First-principles data

amorphous Ga2O3, O atom (bonded to 4 Ga; to 3 Ga without the defect; 3.33 Å from the defect) at interstitial H (charge -1; as a hydroxyl; nearest metals Ga at 2.4 Å, Ga at 2.4 Å, Ga at 2.6 Å, Ga at 2.6 Å and Ga at 2.6 Å)
functional: r2SCAN
remark: not checked against measurements; a learned potential made the glass; metals trap two of the electrons; includes a lasting rearrangement of the glass; without the cell's charged background, about 0.2 eV higher per unit of positive charge; with the core hole its sign may differ
initial-state O 1s binding energy relative to the average for oxygen in the defect-free film: -0.61 eV
ΔEB(O 1s, initial state) with respect to the same site in the defect-free cell: -0.24 eV

amorphous mixed oxide of indium, gallium and zinc in the atomic proportions 3:1:1, Zn atom (bonded to 6 O at 2.00 to 2.39 Å), defect-free, melt-quenched sample 8
functional: HSE06 on r²SCAN geometries
remark: such values missed their lab check; a learned potential made the glass
⁶⁷Zn C_Q: -17.5 MHz

dissociation of adsorbed SiH4 into adsorbed SiH3 and H on F-covered, Si-terminated tetragonal MoSi2(112) (16.9 F nm⁻²), cell cross-section 1.24 nm^2
functional: rev-vdW-DF2
remark: the layer has a lower arrangement that the search missed; the surface itself rearranges; the layer rearranges into a higher form than its reference, and a lower one may exist; may include a further rebuilding of the surface
Si-H bond length in the transition state (breaking bond): 2.05 Å
rigid-slab imaginary frequency at the first-order saddle point, given as a positive number: 727 cm-1
net adsorbate charge at the transition state from Bader analysis: -0.12 e
change in forward activation energy on including zero-point energy: -0.02 eV

bare p(2x2) Ge(100) slab with buckled Ge–Ge dimers, band of the rock of CH3 bonded to N (mixed with the rock of CH3 bonded to C; N-C stretch of CH2 bonded to C and N; the higher in wavenumber of 2 such; 6 modes per cell) at the reacting site after the step Hf(NEtMe)4 → Hf(NEtMe)3* + NEtMe*, supercell cross-section 1.3 nm²
functional: r²SCAN+rVV10
remark: the product may have lower forms
contrib. of named motion to band: 39 %

layered hexagonal (held flat) Al0.75Sc0.25N with Zr on 6.25% of the cation sites and compensating vacancies on 2.08% of the cation sites, clamped to the wurtzite phase's (0001) plane at +3% biaxial strain, one quasi-random Al32Sc12Zr3N48 cell
functional: r²SCAN+rVV10
CN_eff(N): 4.1
mean bond distance of N to its bonded neighbours: 1.978 Å

excess nitrogen atom in a-Ta50N32O18, mean across models, saddle point controlling the easiest unbounded migration path
functional: r2SCAN
remark: a learned potential made the glass
nearest-neighbour distance of N: 1.98 Å
CN(N): 3.7

clean Ru(0001) surface, band of the symmetric W-F stretch of F bonded to Ru and W (one mode per cell) at the reacting site before the step WF4* → WF3* + F* (earlier: WF6 dissociates at its bond to F, then the fragment gives F to the face), supercell cross-section 1.0 nm²
functional: rev-vdW-DF2
remark: not checked against measurements
out-of-plane IR intensity per cell: 1.8 km/mol

MgO [Fm-3m], Re on Mg's site, charge +1, spin 1, about D4h symmetry
functional: r²SCAN on HSE06 geometries
summed spin population Σρ(Mg): 0.03 electrons
summed spin population Σρ(O): 0.46 electrons
summed spin population Σρ(Re): 1.51 electrons